a calculation of effective masses (r²SCAN on HSE06's structure, without spin-orbit coupling) predicts that Ba2CdTeO6 (Fm-3m) has a direction-averaged hole mass of 2.52 m0, an electron DOS mass of 0.26 m0, an effective electron mass m_n* in the direction of lowest mass of 0.27 m0, a heaviest principal electron mass of 0.27 m0, an energy separation to the next conduction band at the CBM of 3.52 eV and a hole DOS mass of 7.75 m0. r²SCAN+rVV10, averaged at 300 K predicts that thallous selenite (C2) has a direction-averaged hole mass of 2.46 m0. a calculation of effective masses (r²SCAN on HSE06's structure, without spin-orbit coupling) gives K2SrTa2O7 (I4/mmm) a direction-averaged hole mass of 3.90 m0, an electron DOS mass of 1.14 m0, an effective electron mass m_n* in the direction of lowest mass of 0.31 m0, an energy separation to the next conduction band at the CBM of 0.11 eV, a hole DOS mass of 6.99 m0 and an effective hole mass m_h* along the direction of smallest mass of 2.68 m0. a calculation of effective masses (r²SCAN on HSE06's structure, without spin-orbit coupling) gives KNa2BN2 (I4/mmm) a direction-averaged hole mass of 2.72 m0, an electron DOS mass of 0.45 m0, an effective electron mass m_n* in the direction of lowest mass of 0.41 m0, a heaviest principal electron mass of 0.58 m0, an energy separation to the next conduction band at the CBM of 2.41 eV and a hole DOS mass of 9.00 m0. r²SCAN, averaged at 300 K gives Ga2SiO5 (Pnnm) a direction-averaged hole mass of 5.61 m0. r²SCAN+rVV10, averaged at 300 K predicts that TiGeTe6 (C2/m) has a direction-averaged hole mass of 0.32 m0. r²SCAN+rVV10, averaged at 300 K predicts that Sr2SiP4 (I-42d) has a direction-averaged hole mass of 1.37 m0. r²SCAN+rVV10, averaged at 300 K gives Rb2SnI2Br4 (I4/m) a direction-averaged hole mass of 1.52 m0. a calculation of effective masses (r²SCAN on HSE06's structure, without spin-orbit coupling) predicts that Ga3O3(AsO4) (R3m) has a direction-averaged hole mass of 5.65 m0, an electron DOS mass of 0.30 m0, an effective electron mass m_n* in the direction of lowest mass of 0.30 m0, a heaviest principal electron mass of 0.31 m0, an energy separation to the next conduction band at the CBM of 3.81 eV and a hole DOS mass of 11.62 m0. a calculation of effective masses (r²SCAN on HSE06's structure, without spin-orbit coupling) gives ordered Mg0.5Zn0.5O (Pmc2_1) a direction-averaged hole mass of 2.86 m0, an electron DOS mass of 0.30 m0, an effective electron mass m_n* in the direction of lowest mass of 0.30 m0, a heaviest principal electron mass of 0.32 m0, an energy separation to the next conduction band at the CBM of 4.09 eV and a hole DOS mass of 5.94 m0. r²SCAN+D4, averaged at 300 K gives LuCuS2 (Pnma) a direction-averaged hole mass of 1.08 m0. r²SCAN+rVV10, averaged at 300 K predicts that SrGa2P2 (P6_3/mmc) has a direction-averaged hole mass of 0.18 m0. a calculation of effective masses (r²SCAN on HSE06's structure, without spin-orbit coupling) predicts that BeIn2O4 (I4/mmm) has a direction-averaged hole mass of 1.36 m0, an electron DOS mass of 0.17 m0, an effective electron mass m_n* in the direction of lowest mass of 0.17 m0, a heaviest principal electron mass of 0.17 m0, an energy separation to the next conduction band at the CBM of 3.89 eV and a hole DOS mass of 3.50 m0. r²SCAN+rVV10, averaged at 300 K predicts that MgGeI4 (P2/m) has a direction-averaged hole mass of 1.03 m0. r²SCAN+rVV10, averaged at 300 K gives RhOCl (Pmmn) a direction-averaged hole mass of 0.38 m0. r²SCAN+D4, averaged at 300 K gives AlTe6I3 (R-3c) a direction-averaged hole mass of 0.86 m0. a calculation of effective masses (r²SCAN on HSE06's structure, without spin-orbit coupling) gives Sr4SnS5 (I4/mmm) a direction-averaged hole mass of 0.19 m0, an electron DOS mass of 0.84 m0, an effective electron mass m_n* in the direction of lowest mass of 0.14 m0, an energy separation to the next conduction band at the CBM of 0.97 eV, a hole DOS mass of 0.77 m0 and an effective hole mass m_h* along the direction of smallest mass of 0.12 m0. r²SCAN+rVV10, averaged at 300 K gives CuBS2 (I-42d) a direction-averaged hole mass of 0.94 m0. r²SCAN, averaged at 300 K gives BaHfN2 (P4/nmm) a direction-averaged hole mass of 0.84 m0. r²SCAN, averaged at 300 K predicts that caesium tin iodide (P4/mbm) has a direction-averaged hole mass of 0.093 m0. a calculation of effective masses (r²SCAN on HSE06's structure, without spin-orbit coupling) gives ordered Ga1.5Al0.5O3 (R3) a direction-averaged hole mass of 2.09 m0, an electron DOS mass of 0.30 m0, an effective electron mass m_n* in the direction of lowest mass of 0.30 m0, a heaviest principal electron mass of 0.31 m0, an energy separation to the next conduction band at the CBM of 3.51 eV and a hole DOS mass of 6.68 m0. r²SCAN+rVV10, averaged at 300 K gives BaCdSe2 (P3m1) a direction-averaged hole mass of 1.67 m0. r²SCAN+rVV10, averaged at 300 K gives CsCl-type caesium iodide (Pm-3m) a direction-averaged hole mass of 1.16 m0. a calculation of effective masses (r²SCAN on HSE06's structure, without spin-orbit coupling) gives Al2GeSiS2 (P21/m) a direction-averaged hole mass of 0.35 m0, an electron DOS mass of 1.42 m0, an effective electron mass m_n* in the direction of lowest mass of 0.52 m0, a heaviest principal electron mass of 1.41 m0, an energy separation to the next conduction band at the CBM of 0.00 eV and a hole DOS mass of 0.99 m0.